HCl on θ = 0.25 ML O (fcc hollows, 2×2) on Pt(111), coverage 0.94 per nm², reacted: split into Cl (on Pt) and H (on O), 1 Cl-H bond opened; vdW-DF2 (remark: not checked against measurements; other products may be lower); energy change on reactive adsorption of the gas-phase molecule (negative if exothermic): -0.63 eV